DFT results

Q: What does r2SCAN+rVV10 and r2SCAN give for Ba4In2Te2S5 (P4/mbm)?
A: The band center of the strongest IR absorption is 128 1/cm, the maximum IR mode intensity is 756 km/mol, the total IR intensity is 4300 km/mol and the maximum polar LO phonon wavenumber is 359 1/cm.

Q: What does DFT-r2SCAN give for Mg2(BO3)F (Pnma)?
A: The band center of the strongest IR absorption is 1226 1/cm, the maximum IR mode intensity is 1040 km/mol, the total IR intensity is 4220 km/mol and the maximum polar LO phonon wavenumber is 1466 1/cm.

Task: estimate the DFT-r2SCAN result for hexagonal SnCuDy3S7 (P6_3).
Answer: band center of the strongest IR absorption 203 1/cm, maximum IR mode intensity 1107 km/mol, total IR intensity 4552 km/mol and maximum polar LO phonon wavenumber 398 1/cm

Task: estimate the DFT-r2SCAN result for half-Heusler SnIrNb.
Answer: band center of the strongest IR absorption 194 1/cm, maximum IR mode intensity 1335 km/mol, total IR intensity 1360 km/mol and maximum polar LO phonon wavenumber 239 1/cm

Task: estimate the DFT-r2SCAN result for tetragonal HgMgS2 (I-42d).
Answer: band center of the strongest IR absorption 312 1/cm, maximum IR mode intensity 402 km/mol, total IR intensity 1462 km/mol and maximum polar LO phonon wavenumber 391 1/cm

Task: estimate the r2SCAN+rVV10 and r2SCAN result for Sr2ZnSbN (P21/m).
Answer: band center of the strongest IR absorption 597 1/cm, maximum IR mode intensity 1403 km/mol, total IR intensity 3384 km/mol and maximum polar LO phonon wavenumber 657 1/cm

Q: What does DFT-r2SCAN give for orthorhombic CdNa2Cl4 (Pbam)?
A: The band center of the strongest IR absorption is 157 1/cm, the maximum IR mode intensity is 296 km/mol, the total IR intensity is 925 km/mol and the maximum polar LO phonon wavenumber is 257 1/cm.

Q: What does r2SCAN+rVV10 and r2SCAN give for KMgSb (P4/nmm)?
A: The band center of the strongest IR absorption is 197 1/cm, the maximum IR mode intensity is 422 km/mol, the total IR intensity is 581 km/mol and the maximum polar LO phonon wavenumber is 274 1/cm.

Task: estimate the r2SCAN+U and HSE06 result for orthorhombic VCaSi4O11 (Pna2_1).
Answer: band center of the strongest IR absorption 1025 1/cm, maximum IR mode intensity 1484 km/mol, total IR intensity 11784 km/mol and maximum polar LO phonon wavenumber 1163 1/cm

Q: What does r2SCAN+U and HSE06 give for tokyoite (Ba2MnV2O9H)?
A: The band center of the strongest IR absorption is 3024 1/cm, the maximum IR mode intensity is 3898 km/mol, the total IR intensity is 14892 km/mol and the maximum polar LO phonon wavenumber is 3067 1/cm.

Q: What does r2SCAN+rVV10 and r2SCAN give for tetragonal GaLa5Te8 (I-4)?
A: The band center of the strongest IR absorption is 106 1/cm, the maximum IR mode intensity is 728 km/mol, the total IR intensity is 3780 km/mol and the maximum polar LO phonon wavenumber is 163 1/cm.

Q: What does DFT-r2SCAN give for monoclinic La2SiO5 (C2/c)?
A: The band center of the strongest IR absorption is 944 1/cm, the maximum IR mode intensity is 1012 km/mol, the total IR intensity is 6822 km/mol and the maximum polar LO phonon wavenumber is 1019 1/cm.

Q: What does r2SCAN+U and HSE06 give for BaCo2(PO4)2 (R-3)?
A: The band center of the strongest IR absorption is 923 1/cm, the maximum IR mode intensity is 3990 km/mol, the total IR intensity is 8488 km/mol and the maximum polar LO phonon wavenumber is 1168 1/cm.

Q: What does DFT-r2SCAN give for monoclinic Li6AsS5I (Cc)?
A: The band center of the strongest IR absorption is 433 1/cm, the maximum IR mode intensity is 449 km/mol, the total IR intensity is 4260 km/mol and the maximum polar LO phonon wavenumber is 490 1/cm.

Task: estimate the DFT-r2SCAN result for BaO (P63/mmc).
Answer: band center of the strongest IR absorption 149 1/cm, maximum IR mode intensity 725 km/mol, total IR intensity 1453 km/mol and maximum polar LO phonon wavenumber 417 1/cm
Experiment gives BaO (Fm-3m) a zone-centre LO phonon of 440 cm⁻¹.

Task: estimate the r2SCAN+U and HSE06 result for manganotapiolite (Ta2MnO6).
Answer: band center of the strongest IR absorption 206 1/cm, maximum IR mode intensity 3906 km/mol, total IR intensity 14115 km/mol and maximum polar LO phonon wavenumber 876 1/cm